Calculated properties

| formula | system | functional | electron work function [eV] |
|---|---|---|---|
| HfZr2S6 | Bi substituting for Hf in a sheet, 1 in 4 | MS1 | 6.8 |